DFT results

HfSiO$_{4}$ in I4$_{1}$/amd, silicon-on-hafnium antisite (Si$_\text{Hf}$), charge -1, spin 1/2, about C1 symmetry, nucleus: O with 2 Si at 1.65 to 1.75 Å and 1 Hf at 2.35 Å, 1.75 Å from the atom with the most spin by PBEsol on HSE06 geometries → Fermi contact hyperfine coupling a$_{iso}$ of ¹⁷O -77.0 MHz, uniaxial hyperfine constant b of the oxygen-17 nucleus (A∥ = a + 2b) -7.34 MHz, ¹⁷O C$_{Q}$ -4.68 MHz, local spin population from Voronoi analysis 0.050 electrons
originally bare rutile-type TiO$_{2}$(110) slab with 0.9 O nm⁻² removed and 2 Br added in place of each, reaction O(surface) + 2 HBr(g) → 2 Br(surface) + H2O(g), 1.15 nm² slab cell by r2SCAN+rVV10 (remark: not checked against measurements; a rebuilt layer, which a real surface needn't reach; sensitive to the slab's thickness) → cumulative average reaction energy up to this coverage, starting from zero -1.35 eV